Computed values

* Zn2SnO4 (P4122) with 6.25% of the Zn sites occupied by Ti (1.5×10²¹ cm⁻³), periodic neutral impurity centers of point group 2, first coordination shell of 6 O, pristine r2SCAN lattice vectors, non-SOC calculation: HSE06 on r2SCAN geometries (remark: not checked against measurements) average energy of the spin-majority Ti d-derived level within the conduction band, referenced to the valence-band maximum 5.76 eV, bottom of the majority-spin Ti d level in the conduction band, above the valence band edge 5.39 eV, upper edge of the majority-spin Ti d band in the conduction band, above the VBM 6.05 eV, occupation of the Ti d level in the conduction band in the majority-spin channel 0.0 %, percentage of the majority-spin Ti d level in the conduction band residing on Ti 64 %
* reaction of Co(CH2CHCH2)(CO)3 with SiHCl3 to form Co(SiCl3)(CO)3 and CH3CHCH2 in the gas phase: r2SCAN-D4//ωB97X-D3(BJ) (remark: not checked against measurements; part of the path wasn't followed, so the barrier may be higher) enthalpy of activation at 298 K (singlet pathway, from separated reactants) 72.8 kJ/mol
* an O vacancy with added H and F near the interface of monoclinic HfO2(001) on amorphous SiO2, 0.7 Å into the monoclinic HfO2 from interface 1: HISS (remark: one site in one model; not checked against measurements) passivation reaction energy (negative if exothermic) exchanging atoms with H2 molecules and F2 molecules (Fermi level at mid-gap of monoclinic HfO2) -5.61 eV, passivation reaction energy (negative if exothermic) from HF (Fermi level at mid-gap of monoclinic HfO2) -2.57 eV
* reaction RhCl(CO)2* → RhCl(CO)* + CO* on Si-terminated MnP-type RhSi(011) (axes b < a < c) precovered with 7.6 Cl per nm², supercell area of 1.58 nm²: harmonic transition-state theory on optB88-vdW//rev-vdW-DF2 (remark: the same calculation in rev-vdW-DF2 missed its lab check on clean surfaces' barriers; the layer rearranges into a higher form than its reference, and a lower one may exist; any barrier to entering the layer is left out; may be too fast, as any rise to the separated fragments isn't counted) log10 of the reactive sticking coefficient at 300 °C, neglecting site blocking by the layer 0.0